Formula  Space group  Method  Density of states within about 0.4 eV of the Fermi level [states/eV per atom]
Sc4Ge2N  I4/mmm  r2SCAN+D3(BJ)  0.645
Ti4MnRh3  P4/mmm  MS0  0.741